Computed values

[LAK] NbW4Mo5 (P4/mmm): spectral reflectance at 589 nm = 54.04 %, index of refraction at 589 nm = 3.503, optical constant k at λ = 589 nm = 3.196, index of refraction at 193 nm = 1.159, optical constant k at λ = 193 nm = 3.481
[r²SCAN] cubic BiLiCs2Cl6 (Fm-3m): shear modulus (VRH average) = 12.13 GPa, aggregate Young's modulus Y (VRH) = 30.97 GPa, second-order elastic constant C11 = 37.81 GPa, second-order elastic constant C12 = 15.72 GPa, second-order elastic constant C44 = 12.92 GPa